Simulation summary

When C on Al's site next to Ge on Al's site in alpha-Al2O3 [R-3c] (charge -1, spin 1/2, about C3 symmetry, nucleus: O with 3 Al at 1.84 to 1.93 Å and 1 Ge at 1.89 Å, 1.89 Å from the atom with the most spin, mean of 3 alike) is calculated with PBEsol on HSE06 geometries (remark: this charge is never the stable one), the isotropic ¹⁷O HFCC is -74.3 MHz, the anisotropic part b of the ¹⁷O hyperfine interaction (A∥ = a_iso + 2b) is -16.1 MHz, the ¹⁷O quadrupolar coupling constant CQ is 1.82 MHz and the spin-up minus spin-down electron count in the atom's Voronoi cell is 0.098 electrons.
We ran HSE on F on O's site next to F on O's site in HfO2 [Pca21] (charge +1, spin 1/2, on the O site with 3 Hf at a mean 2.10 Å and the O site with 3 Hf at a mean 2.10 Å, about C1 symmetry, nucleus: O with 4 Hf at 2.12 to 2.22 Å, 2.12 Å from the atom with the most spin) (remark: this charge is never the stable one; the electron may be partly the host's own) and found that its isotropic ¹⁷O HFCC is -10.3 MHz, its anisotropic part b of the ¹⁷O hyperfine interaction (A∥ = a_iso + 2b) is -7.77 MHz, its ¹⁷O quadrupolar coupling constant CQ is 0.90 MHz, its ηQ is 0.75, its spin-up minus spin-down electron count in the atom's Voronoi cell is 0.098 electrons and its atomic s spin population ρs (PAW sphere) is 0.001 electrons.
We ran HSE on Y incorporated on the Zr sublattice neighboring an O-site vacancy in monoclinic zirconium(IV) oxide (charge 0, spin 1/2, on the O site with 3 Zr at a mean 2.09 Å, about C1 symmetry, nucleus: O with 4 Zr at 2.09 to 2.27 Å, 4.99 Å from the atom with the most spin) and found that its isotropic ¹⁷O HFCC is -6.47 MHz, its anisotropic part b of the ¹⁷O hyperfine interaction (A∥ = a_iso + 2b) is -1.35 MHz, its ¹⁷O quadrupolar coupling constant CQ is -0.72 MHz, its ηQ is 0.82, its spin-up minus spin-down electron count in the atom's Voronoi cell is 0.009 electrons and its atomic s spin population ρs (PAW sphere) is 0.001 electrons.
We ran r2SCAN on HSE06 geometries on Al incorporated on the Si sublattice neighboring Ti incorporated on the Hf sublattice in hafnon (hafnium(IV) silicate) (charge +2, spin 3/2, about C1 symmetry, nucleus: O with 1 Si at 1.66 Å and 1 Hf at 2.11 Å, 3.49 Å from the atom with the most spin) (remark: in a test radical the isotropic part was over 25% off the all-electron value) and found that its isotropic ¹⁷O HFCC is -26.3 MHz and its anisotropic part b of the ¹⁷O hyperfine interaction (A∥ = a_iso + 2b) is -29.9 MHz.